Calculated properties

Calculations on F⁻-induced Si–H bond scission in the SiGeSn model cluster Si(SiH3)(SnH3)(OH)–H in water (plus 3 explicit H2O, etchant conc. 1 M, proceeding associatively) with ωB97M-V/C-PCM//B3LYP-D4 (remark: this method missed its lab check) yield a Gibbs free energy of the reactant complex relative to the separated reactants at 25 °C of 21.5 kJ mol⁻¹, a free energy ΔG of the reaction intermediate referenced to infinitely separated reactants (adduct, 25 °C) of 21.4 kJ mol⁻¹, a G_TS2 − ΣG(isolated reactants) at 25 °C (cleavage of the Si–H bond accompanied by 3 H transfers) of 79.6 kJ mol⁻¹ and a free energy of the product complex with respect to the isolated reactants at 25 °C of -48.8 kJ mol⁻¹. Calculations on an added F atom (bonded to 2 Hf at 2.06 to 2.26 Å with an angle of 119°; 2.7 Å into the amorphous HfO2 from the interface) at an O vacancy with added 2 F (charge +2; 0.9 Å into the amorphous HfO2 from the interface) in a stack of amorphous HfO2 on amorphous InGaZnO4 with PBEsol ΔSCF on HSE06 geometries (remark: atoms' shifts narrowly missed their lab check; one small model of the interface; includes a wider rearrangement of the stack; atoms move off their sites) yield a core-level F 1s binding energy (on a scale that puts the mean O 1s line of the amorphous HfO2 at 531 eV, calibrated to one measured line of each element) of 685.97 eV. With PBE0-D3(BJ)/SMD//B3LYP-D4, we obtain for the aqueous cleavage of the Si-N bond of Si(OH)3-NHSiH3 (a cluster model of silicon nitride) by HF2⁻ (4 further explicit waters, etchant at 1 mol/L, associative path) (remark: this method missed its lab check; ωB97M-V's Si-N barriers are far below those from measured etch rates) an overall free-energy barrier ΔG‡ (25 °C, largest climb from the reactants or any earlier minimum) of 46.4 kJ mol⁻¹ and a log10 of the Eyring rate constant per bond (s⁻¹) at 25 °C and 1 M etchant of 4.7. Calculations on heavily C-doped InAlP2 (P-4m2) with 3.12% substitution on the In sublattice (3.4×10²⁰ cm⁻³) (ordered alloy, charge-neutral dopants repeated periodically, cell at the pristine-host r2SCAN lattice, dopant site symmetry m (Cs), spin-orbit omitted) with DFT (r2SCAN) (remark: not checked against measurements; another form is close in energy, and other methods may prefer it) yield a ΔE on doping, lowest split VBM level (majority spin) of -0.199 eV, a spectral weight w of the lowest-lying sublevel of the majority-spin valence-band edge of 7 %, a doping-induced valence-band-edge shift ΔE_v for the second-lowest split component (majority spin) of -0.003 eV, a majority-spin spectral weight of the second-lowest level of the split valence band edge of 47 %, a doping-induced shift of the third-lowest level of the split top of the valence band, majority-spin of 0.037 eV and a spectral weight of the third-lowest component of the split valence band edge, spin majority of 29 %. With r²SCAN on HSE06 geometries, we obtain for the O self-interstitial neighboring Zr at the Hf position in polar orthorhombic hafnia (space group Pca2_1, orthorhombic) (charge +1, spin 1/2, about C1 symmetry, nucleus: O with 1 O at 1.31 Å, 1 Zr at 2.16 Å and 2 Hf at 2.19 to 2.84 Å, part of the defect, 1.31 Å from the atom with the most spin) (remark: this charge is never the stable one; the electron may be partly the host's own) a ¹⁷O C_Q of -14.6 MHz and a local spin population from Voronoi analysis of 0.317 electrons. With DD-r²SCAN, we obtain for vanadium (V, which isn't a vacancy) on Zn's site in wurtzite ZnO (space group P63mc) (in its lowest form at each charge) (remark: not checked against measurements) a relaxation volume in charge state +3 with the Fermi level at the valence band maximum of 14.1 Å³, a relaxation volume at charge +3, Fermi level at the bottom of the conduction band of 21.5 Å³, a dΔE_f/dε for (001) in-plane biaxial strain (positive in tension), q = +3, ε_F = 0 at the VBM of -190 meV/% and a ∂E_form/∂ε for [100] uniaxial loading with free lateral relaxation, tensile strain positive, charge +3, Fermi energy at the VBM of -52 meV/%. Calculations on C_O with added H near the a-Al2O3/a-InGa3Zn2O8 interface (1.0 Å deep in a-InGa3Zn2O8, measured from interface 1) with hybrid DFT (HSE06) (remark: one site in one model; a metastable level; the glass itself may hold the carrier; includes a wider rearrangement of the stack; this method missed its lab check) yield a thermodynamic transition level ε(0/-1) relative to the valence band maximum of amorphous InGa3Zn2O8 of 2.07 eV. Calculations on the reactant complex of the gas-phase protolysis Ru(acac)2(CO)2 + N2H4 → Ru(NH2NH)(acac)(CO)2 + Hacac (singlet; Hacac: acetylacetone (enol), acac: acetylacetonate) with ωB97X-D3(BJ) yield a r(Ru–O) of the scissile bond of 2.08 angstrom, a Mayer bond order (MBO) of the Ru–O bond cleaved during the reaction of 0.43, a r(H–N) of the scissile bond of 1.03 angstrom, a Mayer bond order (MBO) of the H–N bond cleaved during the reaction of 0.93, a distance between the Ru and N atoms that become bonded in the reaction of 2.09 angstrom and a Mayer bond order for the ruthenium–nitrogen bond established in the course of the reaction of 0.70. With DFT (r2SCAN), we obtain for an O vacancy in amorphous In-Hf-Zn oxide (In:Hf:Zn = 3:1:2) (Fermi level at the conduction band minimum, against ½O2) (remark: a learned potential made the glass; not checked against measurements; some of its traps are shallow in r2SCAN, and may ionise in a larger cell; at some sites another trap is over 1 eV lower) a formation energy standard deviation among defect sites, charge 0 of 0.72 eV. Calculations on Ni_W with adjacent adsorbed H in monolayer 2H-WS2 without substrate with hybrid DFT (HSE06) (remark: a hybrid suits the metal reservoir poorly; not checked against measurements) yield a formation energy when neutral (from fcc Ni, H2 gas and bcc W) of 4.28 eV. Calculations on an O atom (neighbours Ga at 1.83 Å (which has 4 O), Ga at 1.93 Å (5 O), Ga at 1.94 Å (5 O)) in amorphous Ga-Zn-O with Ga:Zn = 5:1 (melt-quench model no. 8, without defects) with LAK ΔSCF on r²SCAN geometries (remark: not checked against measurements; a learned potential made the glass) yield an O 1s core-level binding energy shift relative to the O average in the defect-free film of -0.31 eV. Calculations on a Zr atom (bonded to 6 O at 2.00 to 2.40 Å and 1 Al at 3.20 Å; 2.0 Å from the defect's centre; 0.4 Å into the amorphous ZrO2 from the interface) at an O vacancy (charge +1; spin moment 1 μB; 0.5 Å into the amorphous Al2O3 from the interface) in a stack of non-crystalline ZrO2 layer over a non-crystalline Al2O3 underlayer with HSE06 ΔSCF (remark: atoms' shifts narrowly missed their lab check; one small model of the interface; the mean of any spin-split line) yield a Zr 3d BE shift vs. the same atom without the defect of -0.39 eV. Calculations on Ruddlesden-Popper Sr4Ti3O10 with 2 Sr replaced by Ba per 2 formula units (lowest arrangement found, stress-free, space group Cm, the ideal Ruddlesden-Popper cell's axes a ≤ b, single domain at 0 K and fixed strain) with r²SCAN+rVV10 with PBEsol's Born charges and ε∞ (remark: this method missed its lab check; functionals disagree on whether it's polar; seems to include a switch that may be irreversible; the cell is polar, so this may be a frozen ferroelectric's response) yield an effective dielectric constant along the b axis over a ±1 MV/cm field range of 173, an induced polarization along b at 1 MV/cm (stiffer sense) of 12.83 μC/cm², a volumetric capacitive energy density at 1 MV cm⁻¹ along b, for the field sign giving the smaller induced polarization of 4.53 J/cm³, a field-induced polarization at 1 MV/cm along b in the softer sense of 17.70 μC/cm² and an energy stored per unit volume in a 1 MV/cm field along the softer of the ±b directions of 4.50 J/cm³. With rev-vdW-DF2//r²SCAN+rVV10, we obtain for the etch step (*O)3Si(OSi(CH3)3) + HF(g) + NH3(g) → (*O)2SiF(OSi(CH3)3) + *OH + NH3(g) (HF breaking the Si-O back bond, with NH3 as the proton's relay) on a-SiO2 with 2.1 OSiMe3/nm² and 2.1 OH/nm² (Si site with initial Si-O bond lengths of 1.59, 1.61, 1.65 and 1.65 Å, cleavage of the 1.61 Å bond, 1.45 nm² surface cell) (remark: not checked against measurements; a better way to the gas may need less; one patch of a glass that a learned potential made; one site of one small amorphous model) a desorption energy of the gas-phase product of 0.65 eV. With PBEsol on rescaled r²SCAN geometries, we obtain for interstitial O in Ti2AlN (space group P63/mmc) (most stable site, O next to 3 Al and 2 Ti, O taken from O2 gas) (remark: not checked against measurements) a dissolution energy neglecting zero-point vibrations of -3.61 eV and an energy of dissolution (r2SCAN ZPVE included) of -3.57 eV. With DFT-LDA, we obtain for wurtzite GaN with Mg on 16.7% of the cation sites and Ti on 16.7% of the cation sites ((0001) film at +2% biaxial strain, one quasi-random Ga32Mg8Ti8N48 cell, single domain) (remark: the same calculation in r2SCAN+rVV10 missed its lab check) a piezoelectric modulus d33,f of a laterally clamped film along the surface normal of 7.15 pm/V. With DFT (r2SCAN), we obtain for an In atom (with a share of the trapped electrons; neighbours O at 2.17, 2.24, 2.25 and 2.26 Å; nearest metal In at 2.86 Å; 1.8 Å from the defect) at an O vacancy with one H 2.1 Å away (charge -1; as H on metal; the missing O was bonded to 3 In; the metals nearest to the vacant site are In at 1.7 Å, In at 1.8 Å, In at 2.2 Å, In at 3.6 Å and In at 3.9 Å) in amorphous In-Zn-O with In:Zn = 5:1 (remark: such values missed their lab check, which had only other elements; a learned potential made the glass; the structure isn't a minimum in HSE06; metals trap two of the electrons, and in HSE06 such forms are almost never as stable as charge +1; the sign means little, as η is near 1) a ¹¹⁵In nuclear quadrupole coupling constant (C_Q) of 190 MHz and a quadrupolar asymmetry of 0.93. With hybrid DFT (HSE06), we obtain for N on O's site next to N on O's site in cubic Y2O3 (space group Ia-3) (charge +3, spin 1/2, about C1 symmetry, nucleus: N with 1 N at 1.18 Å and 3 Y at 2.42 to 2.95 Å, part of the defect and with the most spin) a site-projected net spin of p character (PAW sphere) of 0.268 electrons. With harmonic transition-state theory on RPBE//rev-vdW-DF2, we obtain for SiH3N(CH3)2* → SiH2N(CH3)2* + H* on the Si-terminated Mo3Si(110) surface with 3.7 PF3/nm² preadsorbed (A = 1.35 nm²) (remark: the layer rearranges into a higher form than its reference, and a lower one may exist; may be too fast, as any rise to the separated fragments isn't counted; the reactant is unbound in this method, so this means little) a log10 of the rate constant of the forward reaction in s⁻¹ at 200 °C of 12.4, a log10 of the rate constant of the forward reaction in s⁻¹ at 300 °C of 12.6 and a log10 of the rate constant of the forward reaction in s⁻¹ at 400 °C of 12.7. With PBEsol (partly with r²SCAN force constants) + T-matrix, we obtain for K on Al's site in wurtzite AlN (space group P63mc) (charge -2) (remark: not checked against measurements; the defect's scattering is probably a little low; a charged defect's resonance can depend on the cell's size) a lowest phonon resonance frequency (sharp or broad resonance) in the scattering phase shifts of 3.7 THz. With r²SCAN+rVV10, we obtain for an O atom (in C2H4O2; bonded to H and C) of reacted acetic acid (inserted into a surface Si-Si bond) on adsorbate-free Si(111) (2×2) surface with adatoms and rest atoms (surface concentration Γ = 0.65 nm⁻²) (remark: the real surface's full reconstruction is left out; other products may be lower) an O–H bond length of 0.98 angstrom, an O–C bond length of 1.38 angstrom and a vertical distance above the highest heavy atom of the adsorbate-free surface of 1.4 angstrom. With hybrid DFT (HSE06), we obtain for a missing In atom neighboring Zn at the In position in bixbyite indium(III) oxide (space group Ia-3, cubic) (first In site 6-coordinate by O, mean 2.18 Å, second In site 6-coordinate by O, mean 2.19 Å, spin-only moments 0 μB (charge -2) and 1 μB (charge -3), charge -2 in a higher-lying local minimum) (remark: one charge is never the lowest (negative U); a lower electronic state was found; the pair isn't bound at some charges; one vibration describes it poorly; the host also self-traps holes; from an extrapolated curve; such barriers missed their lab check, and real ones can be far lower) a Marcus hole-capture barrier, q = -3 of 0.06 eV. With rev-vdW-DF2, we obtain for Al-terminated Ni2Al3(10-11) with an adlayer of N(CH3)2 (A = 1.21 nm²) (remark: not checked against measurements) a ΔE_f per adsorbate at θ = 5.8 nm⁻² (ref. CH4(g), NH3(g), H2(g)) of 1.19 eV. Calculations on initially bare α-Al2O3(0001), after replacing 2.9 O per nm² by S (cell area 1.37 nm²) with r²SCAN+rVV10 (remark: a rebuilt layer, which a real surface needn't reach) yield a mean QTAIM (Bader) atomic charge of added S bonded to 2 Al of -1.55 e and a mean S-Al bond distance for added S coordinated to 2 Al of 2.198 angstrom.